With r2SCAN, we obtain for PdZnIn (I4/mmm, No. 139) a shortest Pd–Zn distance of 2.64 angstrom and a shortest Pd–In distance of 2.82 angstrom.
With r²SCAN+U+rVV10, we obtain for Cs2MgCrBr6 (C2/m, No. 12) a shortest Cr–Br distance of 2.56 angstrom, a shortest Mg–Br distance of 2.58 angstrom and a shortest Cs–Br distance of 3.75 angstrom.
Calculations on Zr2At3Cl3 (Amm2, No. 38) with r²SCAN+rVV10 yield a shortest Zr–Cl distance of 2.56 angstrom and a shortest Zr–At distance of 2.96 angstrom.
Calculations on HfBe (Cmcm, No. 63) with r2SCAN yield a shortest Be–Be distance of 2.23 angstrom and a shortest Hf–Be distance of 2.65 angstrom.
With r²SCAN+rVV10, we obtain for CsKUS3 (C2/c) a shortest U–S distance of 2.53 angstrom, a shortest K–S distance of 3.05 angstrom and a shortest Cs–S distance of 3.67 angstrom.
Calculations on SrRuRhB2 (I-4m2, No. 119) with r2SCAN yield a shortest Rh–B distance of 2.09 angstrom, a shortest Ru–B distance of 2.09 angstrom and a shortest Sr–B distance of 3.26 angstrom.
Calculations on C5H5NICl (P-1, No. 2) with r²SCAN+rVV10 yield a shortest H–N distance of 1.04 angstrom, a shortest C–H distance of 1.08 angstrom, a shortest C–C distance of 1.38 angstrom, a shortest C–Cl distance of 1.72 angstrom and a shortest H–I distance of 2.51 angstrom.
With r2SCAN, we obtain for Ni2AgGa2 (P4/mbm, No. 127) a shortest Ni–Ga distance of 2.44 angstrom and a shortest Ag–Ag distance of 2.72 angstrom.
With r2SCAN, we obtain for Zr4Fe7Ge6 (Im-3m) a shortest Fe–Ge distance of 2.49 angstrom and a shortest Zr–Fe distance of 2.83 angstrom.
With r2SCAN, we obtain for ZrTi4Ir (C2/m, No. 12) a shortest Ti–Ir distance of 2.58 angstrom, a shortest Ti–Ti distance of 2.71 angstrom and a shortest Zr–Ir distance of 2.78 angstrom.
With r2SCAN, we obtain for Sr2Mg5In5 (Pmmm, No. 47) a shortest Mg–In distance of 2.97 angstrom, a shortest In–In distance of 3.10 angstrom and a shortest Sr–In distance of 3.50 angstrom.
Calculations on ordered Sr0.5Ca0.5Cu (Amm2, No. 38) with r2SCAN yield a shortest Cu–Cu distance of 2.46 angstrom, a shortest Ca–Cu distance of 2.98 angstrom and a shortest Sr–Cu distance of 3.14 angstrom.